First-principles data

* naldrettite (Pd$_2$Sb), crystal structure from r2SCAN, cell edges a, c, b in order of increasing length: PBEsol + Boltzmann transport with a constant mean free path (remark: the same calculation in r2SCAN missed its lab check; a component's sign depends on the scattering that is assumed) ordinary Hall coefficient for B ∥ a and ω$_{cτ}$ ≪ 1 at 295 K (R$_H$ < 0 for electrons) -11.3 ×10⁻¹⁰ m³/C, ordinary R$_H$ (B ∥ b, B → 0, 295 K) 5.02 ×10⁻¹⁰ m³/C, low-field ordinary Hall coefficient R$_H$ at 295 K for B ∥ c 3.01 ×10⁻¹⁰ m³/C, ordinary ⟨R$_H$⟩ (295 K, B → 0, orientation average) -1.09 ×10⁻¹⁰ m³/C
* gas-phase dissociative ionization e⁻ + PhCF3 → Ph⁺ + CF3 + 2 e⁻, parent molecule: trifluoromethylbenzene: B2GP-PLYP-D3(BJ)//ωB97X-D3(BJ) (remark: this method's mean absolute error is over its lab check's limit) thermochemical onset at 0 K 12.84 eV
* a-InGaZnO$_4$ at a low density of 5.53 g/cm³, In atom (with a share of the trapped electrons; neighbours O at 2.11, 2.12 and 2.13 Å; nearest metal In at 2.68 Å; 2.64 Å from the defect) at an O vacancy holding one H (charge -1; as H on metal; the missing O was bonded to 1 In, 1 Ga and 1 Zn; nearest metals Ga at 1.8 Å, Zn at 1.9 Å, In at 2.6 Å, Ga at 2.8 Å and Ga at 3.4 Å): r²SCAN (remark: such values missed their lab check, which had only other elements; a learned potential made the glass; metals trap two of the electrons, and in HSE06 such forms are almost never as stable as charge +1) nuclear quadrupole interaction constant C_Q(¹¹⁵In) 320 MHz, asymmetry parameter η of the electric field gradient tensor 0.80
* O$_2$ on clean Si$_{0.5}$Ge$_{0.5}$(100), p(2×2) reconstruction with asymmetric (buckled) dimers, 0.82 intact molecules per nm²: r2SCAN+rVV10 (remark: one random arrangement of the alloy; at best metastable, as a reacted form is lower in r2SCAN+rVV10) Bader charge on the adsorbate (net, positive for electron loss) -1.42 e, E$_{vac}$(after adsorption) − E$_{vac}$(before adsorption) 0.43 eV, adsorbate spin magnetic moment from Hirshfeld partitioning (absolute value) 0.00 μ_B